Within transition-state theory on r²SCAN+rVV10, the reaction Ru(EtCp)(NC4H4) → C11H12NRu* + H* (by C-H scission; Ru(EtCp)(NC4H4) = (ethylcyclopentadienyl)(pyrrolyl)ruthenium) at a full inhibitor layer of acetic acid (bound by AcOH → C2H3O2* + ½ H2; 7.6 per nm²) on bare ruthenium(0001) (cell footprint 1.57 nm², gas pressure set to 10 Pa) (remark: not checked against measurements; an inhibitor lifts off the surface, over an unknown barrier; from a constrained structure, not a true saddle; includes a rearrangement of the surface; the inhibitors move aside, over an unknown barrier; with estimated vibrations) is found to have a k_B T² d ln k/dT for the reaction from the adsorbed state at 250 °C of 6.18 eV, a log10 of the attempt frequency for reaction from the adsorbed state in s⁻¹ at 250 °C of 12.6, a lg(k/s⁻¹) for the reaction starting from the adsorbed state, 250 °C of -46.9 and a log10 of the probability of reaction per gas-surface collision at 250 °C of -60.7.

Within r²SCAN+rVV10, the ligand transfer F* + Si(CH3)4 → CH3* + SiF(CH3)3, which hands CH3 to a top Ti atom (originally bonded to 4 O and 2 F) on fluorinated anatase TiO2(101), with 10.3 F per nm² (1.16 nm² slab cell) is found to have a new carbon–titanium bond length in the product of 2.05 angstrom.

Within DD-PBE0, N on O's site in amorphous InGaZnO4 (at an O site originally bonded to Zn at 1.92 Å, Zn at 1.95 Å, In at 2.09 Å, Zn at 2.22 Å, Fermi level at the conduction band minimum, against ½N2 and ½O2) (remark: a learned potential made the glass; not checked against measurements, and a related check on crystals missed; a single hole may be bound too weakly; one site in one model) is found to have a ΔE_f (charge 0) of 4.72 eV.

O interstitial in an O-enriched TaN(001)/a-HfO2/TaN(001) stack (+4.8 O/nm²) (N = 8.0×10¹³ cm⁻², 1.9 Å from the electrode's outermost plane at interface 2) was studied in LAK (remark: one site in one model; includes a wider rearrangement of the stack; not checked against measurements), where its E_form (E_F = electrode Fermi level, μ referenced to molecular O2) equals -2.89 eV.

Within LAK on r²SCAN geometries, an O atom (neighbours Ga at 1.89 Å (which has 5 O), Ga at 1.89 Å (4 O), Ga at 1.94 Å (4 O); 2.77 Å from the defect) at an O vacancy (charge +1; the missing O was bonded to 3 Ga; nearest metals Ga at 1.7 Å, Ga at 2.1 Å, Ga at 2.4 Å, Ga at 2.6 Å and Ga at 3.3 Å) in amorphous-phase Ga2O3 (remark: a learned potential made the glass; this form is never the stable one in HSE06) is found to have a s-projected atomic spin population (PAW sphere) of 0.008 electrons and a p contribution to the atom's net spin in its projector augmented-wave (PAW) sphere of 0.055 electrons.

Within ωB97M-V//ωB97X-D3(BJ), the gas-phase dissociation SnOF⁺ → SnO⁺ + F (remark: not checked against measurements; a ground state's spin is unsure) is found to have a ΔE_diss(0 K) of 2.33 eV.

an unsupported (100) nanosheet comprising 8 cationic layers of t-HfO2 (P42/nmc) (indexing cell 3.6 Å × 3.6 Å × 5.2 Å, H2O uptake of 1 per 37 Å² per side) was studied in LDA on r²SCAN+rVV10 geometries (remark: the same calculation in r2SCAN+rVV10 missed its lab check; it may have no barrier to the lower form; only metastable), where its γ_surf (mean of both faces, relative to the crystal and free H2O at 0 K) equals 0.8 J/m².

The reaction La(PMe3)* + 3 Cl* → La vacancy + LaCl3(PMe3)(g) at a top La atom (originally bonded to 8 Cl) on LaCl3(10-10) (1.96 nm² slab cell) was studied in r²SCAN+rVV10 (remark: not checked against measurements), where its desorption energy of the volatile etch product equals 4.95 eV.

The reaction HF(g) → HF(surface, split or whole) on amorphous SiO2 with OH (rearranged, 2.8 HF adsorbed per nm²) (1.45 nm² slab cell) was studied in r²SCAN+rVV10 (remark: not checked against measurements; a rebuilt layer, which a real surface needn't reach; one patch of a glass that a learned potential made), where its average ΔE of reaction over the coverage range from zero to the present coverage equals -1.02 eV and its ΔE_r averaged over the coverage interval starting at 1.4 nm⁻² and ending at this coverage equals -0.99 eV.

Within HSE06, the oxygen vacancy near the interface of nitridation-treated SiO2 on the polar surfaces of 4H-SiC (d = 3.0 Å into a-SiO2 from interface #1, 4H-SiC(0001) (Si face)/SiO2 (nitrided), site CN = 2 (Si)) (remark: one site in one model; a lower state of another sort isn't counted; this method missed its lab check) is found to have an effective electron correlation energy, U_eff, of the defect in charge state +1 of -0.77 eV.

*AlCl2F → *AlClF + *Cl on Al3Ta(110) (Al-terminated) was studied in rev-vdW-DF2 (remark: this method puts whole depositions too far uphill), where its reaction energy at infinite separation of the adsorbed species equals 0.58 eV.

Within DLPNO-CCSD(T)/CBS//B3LYP-D4 plus ωB97M-V/SMD solvation, the aqueous-phase reaction of water with SiH2(OH)–OSiH3 (hydrogen silsesquioxane cluster model) that breaks the Si–O bond (in neat water with 3 additional explicit waters, associative route) (remark: this method missed its lab check; the change with temperature is unreliable) is found to have a log10 of the Eyring rate constant per bond (s⁻¹) in pure water at 80 °C of -2.6 and a log10 of the Eyring rate constant per bond (s⁻¹) in pure water at 160 °C of -1.4.

the aqueous equilibrium [Al(C6H6O7)(H2O)3]⁺ ⇌ [Al(C6H5O7)(H2O)3] + H⁺ (ligand, in any protonation state: citrate) was studied in ωB97M-V/SMD//B3LYP-D4 with no outer waters and a literature proton hydration energy (remark: this method missed its lab check; the method's mean absolute error on like measurements is 4.1 log units), where its acid dissociation constant (pKa) at 25 °C equals -1.9 and its standard Gibbs free energy of reaction at 25 °C equals -10.6 kJ/mol.

Within HSE06 + Boltzmann transport with a constant mean free path, CaGaN (space group P4/nmm) (r2SCAN structure) (remark: the same calculation in r2SCAN missed its lab check; so anisotropic that a polycrystal's value can lie far from the mean) is found to have an ordinary Hall coefficient for B ∥ a and ω_cτ ≪ 1 at 295 K (R_H < 0 for electrons) of -8.43 ×10⁻¹⁰ m³/C, a low-field ordinary R_H (295 K, H ∥ c) of -1.55 ×10⁻¹⁰ m³/C and a low-field ordinary Hall constant at 295 K, averaged over field directions (positive if hole-like) of -6.14 ×10⁻¹⁰ m³/C.

A surface W atom (bonded to H and 10 W, and to N of the adsorbate; 0.2 Å above the adsorbate-free surface's top heavy atom) beside reacted Ti(NMe2)4 (split into C8H23N4Ti (on W) and H (on W)) on clean (110) surface of tungsten (surface coverage 0.88 nm⁻²) was studied in r²SCAN ΔSCF on r²SCAN+rVV10 geometries (remark: its lab check passed, but had no case like this; other products may be lower), where its binding energy of the W 4f7/2 photoemission line (zero at the Fermi level, calibrated using one measured line) equals 31.40 eV, its ΔBE(W 4f7/2) vs. the substrate peak equals 0.01 eV, its initial-state W 4f7/2 chemical shift referenced to the substrate signal equals 0.16 eV and its final-state contribution to the W 4f7/2 core-level shift relative to the substrate peak equals -0.15 eV.

NF3 adsorbed on bare Si0.5Ge0.5(100), with buckled dimers (p(2×2)) (coverage 0.82 per nm², intact) was studied in r²SCAN+rVV10 (remark: this method missed its lab check; one random arrangement of the alloy; at best metastable, as a reacted form is lower in r2SCAN+rVV10), where its adsorption energy E_ads (negative = exothermic) equals -0.29 eV.

Within r²SCAN+rVV10, the reaction P-O + NH3 → P-NH2 + H-O of one molecule with one P-O bond in phosphosilicate glass with one P to eight Si (modelled as Si32P4O74) (at one 1.55 Å bond picked as typical, with the attacked P bonded to 4 O, and the leaving O to 1 P and 1 Si at an angle of 147° to the bond, with the molecule beside it, before it reacts) (remark: the glass is a bond-switching model) is found to have a net charge on the attacked P by Bader partitioning of 3.76 e, an atoms-in-molecules (AIM) net charge of the leaving oxygen of -1.60 e, a Bader charge of the nitrogen from the molecule of -1.23 e and a net Bader charge on the transferring H of 0.44 e.

The I2 stacking fault on (0001) in hexagonal zinc monoxide (space group P63mc, hexagonal) (ε_⊥ = −3% (tension positive), energies as enthalpies at the resulting constant normal stress) was studied in HSE06 on r²SCAN geometries, where its electron potential-energy step across the fault, towards the cation face equals -0.264 eV.

Within r²SCAN ΔSCF on r²SCAN+rVV10 geometries, a Si atom (bonded to H and 3 N, and to N of the surface) of intact adsorbed SiH(NMe2)3 on bare TiN(100) (coverage 0.86 per nm²) (remark: not checked against measurements) is found to have an initial-state part of the Si 2p3/2 shift (relative to Si bonded to H and 3 N in gaseous SiH(NMe2)3, after adding the adsorbate-free surface's work function) of 1.22 eV.

a single Mo adatom on Mo(110) under 1.5% of biaxial tension was studied in RPBE (remark: not checked against measurements), where its minimum activation energy for surface diffusion by hopping equals 0.564 eV.

a ligand-transfer intermediate in the gas-phase reaction HfCl4 + BH3 → HfHCl3 + BH2Cl (singlet state, old and new bonds both present) was studied in ωB97X-D3(BJ), where its entropy change from the isolated reactants at 298 K and 1 bar equals -137.2 J/(mol K), its length of the extra hafnium-boron bond connecting the two reaction partners equals 2.41 angstrom, its MBO(Hf–B) for the additional bond between reactants 1 and 2 equals 0.34, its length of the extra hafnium-hydrogen bond connecting the two reaction partners equals 2.17 angstrom, its MBO(Hf–H) for the additional bond between reactants 1 and 2 equals 0.25 and its net Hirshfeld charge on the first reactant moiety equals 0.10 e.

La,Nb-codoped polar orthorhombic ZrO2 (Pca2₁) with 6.25% La and 6.25% Nb on the cation sites (fully relaxed, single Zr28La2Nb2O64 SQS) was studied in LDA, where its ⟨ε^S⟩, static relative permittivity equals 26.9, its static relative permittivity ε_r along the long axis a at constant strain equals 22.9, its ε_b at fixed strain (static) equals 29.4 and its static dielectric constant along the polar c axis at fixed strain equals 28.6.

t-phase (P42/nmc) ZrO2 with an uncompensated O-vacancy concentration of 1.56% of O sites (Zr32O63 supercell in its lowest-energy orientation, clamped to the +2% biaxially strained (001) plane of the polar phase) was studied in r²SCAN+rVV10 (remark: the tetragonal cell is distorted, and is tetragonal only on average), where its mean Bader charge on Zr atoms equals 2.64 e and its mean Bader charge on O atoms equals -1.34 e.

Within LC-ωPBE-D3(BJ)/SMD//B3LYP-D4, aqueous Si–Si hydrolysis of the silicon model cluster Si(OH)3–SiH3 (in neat water with 2 additional explicit waters, associative route) (remark: this method missed its lab check) is found to have a free energy of activation ΔG_act (25 °C, max. rise from reactants or any prior minimum) of 111.1 kJ/mol and a log10 of the Eyring rate constant per bond (s⁻¹) in pure water at 25 °C of -6.7.

An O atom (bonded to 2 In and 1 Ga; 3.19 Å from the defect) at an O vacancy holding one H (charge -1; as H on metal; the missing O was bonded to 2 In, 1 Ga and 1 Zn; nearest metals In at 1.5 Å, In at 1.8 Å, In at 2.6 Å, In at 2.8 Å and Ga at 3.4 Å) in non-crystalline In–Ga–Zn oxide with [In]:[Ga]:[Zn] = 2:3:1 was studied in HSE06 on r²SCAN geometries (remark: such values missed their lab check; a learned potential made the glass; metals trap two of the electrons, and in HSE06 such forms are almost never as stable as charge +1), where its ¹⁷O quadrupole coupling constant (C_Q) equals 6.11 MHz.

An O atom (bonded to 3 In and 1 Ga; 2.51 Å from the defect) at interstitial H (charge +1; as a hydroxyl; nearest metals Ga at 2.4 Å, In at 2.6 Å, In at 2.9 Å, In at 2.9 Å and In at 3.1 Å) in non-crystalline In–Ga–Zn oxide with [In]:[Ga]:[Zn] = 3:2:1 was studied in LAK on r²SCAN geometries (remark: such values missed their lab check; a learned potential made the glass; includes a lasting rearrangement of the glass), where its ¹⁷O quadrupole coupling constant (C_Q) equals 2.14 MHz.

the aqueous conversion of [Sr(H3SiO4)(H2O)6]⁺ (distorted dodecahedral, singlet, ligand bound by 1 O and 1 OH, protonated at O ×2 and coordinated O) to [Sr(H3SiO4)(H2O)6]⁺ (pentagonal bipyramidal, singlet, ligand bound by 1 O, protonated at O ×3) (ligand, in any protonation state: silicate) was studied in ωB97M-V/SMD//B3LYP-D4 with no outer waters (remark: not checked against measurements), where its Gibbs energy change under standard-state conditions at 25 °C equals 9.2 kJ/mol.

a substrate-free film of 8 cation layers cut parallel to (10-10) from a wurtzite-type AlN crystal (P63mc) (bare surfaces) was studied in r²SCAN+rVV10 (remark: not checked against measurements), where its in-plane surface stress τ in the direction of the 3.10 Å cell vector (positive in tension) equals -2.73 N/m, its surface stress perpendicular to the 3.10 Å cell edge (tensile positive) equals -1.03 N/m and its abs. shear surface stress (along the 3.10 Å cell axis) equals 0.00 N/m.

Within r²SCAN, a pair made of a substitutional Sc impurity at the Ga site and a substitutional Mg impurity at the Ga site in gallium mononitride (charge -1, Cs symmetry, local vibrational mode: the 3rd highest of 3, in a phonon gap) (remark: its lab check passed, but had no case like this) is found to have a harmonic frequency of 369 cm^-1 and a harmonic frequency with ²⁶Mg replacing ²⁴Mg at the defect's Mg site of 364 cm^-1.

Within DD-RSH-CAM, a Fe interstitial defect in indium monophosphide (remark: a lower state may be missing; less sure for a partly filled d or f shell; this method missed its lab check) is found to have a charge-state transition level (2+/+) referenced to the VBM of 1.41 eV and a charge-state transition level (2+/+) under the CBM of 0.05 eV.

a capacitor at V = 0 (film: wurtzite Al0.67Sc0.33N (0001), both electrodes: TiN (111) with Ti termination) (8 cation planes thick, ordered alloy with zigzag chains of the rarer cation, rock-salt TiN strained to fit the film, abrupt single-domain model, with 1/3 N removed for each outermost cation at its top interface, polarized away from the top interface, at the interface that the polarization points toward) was studied in r²SCAN+rVV10 (remark: not checked against measurements; the electrode is strained by up to 5.6%), where its Sc(film)–Ti(electrode) contacts per unit interface area equals 25.3 per nm², its smallest interatomic separation between film-side Sc and electrode-side Ti equals 2.77 angstrom, its average Sc(film)–Ti(electrode) bond length equals 3.69 angstrom, its Al(film)–Ti(electrode) contacts per unit interface area equals 21.7 per nm², its smallest interatomic separation between film-side Al and electrode-side Ti equals 3.00 angstrom and its average Al(film)–Ti(electrode) bond length equals 3.02 angstrom.

The 13 non-hydroxyl O atoms (those within 4 Å of the defect) at interstitial H (charge +1; as a hydroxyl; nearest metals In at 2.6 Å, In at 2.7 Å, In at 2.7 Å, In at 3.0 Å and Ga at 3.0 Å) in indium gallium oxide (amorphous, 1 In per 1 Ga) was studied in r²SCAN (remark: not checked against measurements; a learned potential made the glass; includes a lasting rearrangement of the glass; without the cell's charged background, about 0.2 eV higher per unit of positive charge), where its initial-state ⟨E_B(defect) − E_B(no defect)⟩ for the O 1s level of the same atoms equals -0.04 eV.